First-principles data

crystal	space group	case	method	DOS within ~0.4 eV of EF [states/eV per atom]
LuPt2Si2	P4/nmm, tetragonal	neutral platinum vacancy defect (VPt) (5-fold site), 30-atom supercell	DFT-HSE06	0.380